According to r²SCAN+rVV10, tetragonal cesium tetraiodogallate (I-4) has a formation energy of -1.04 eV per atom.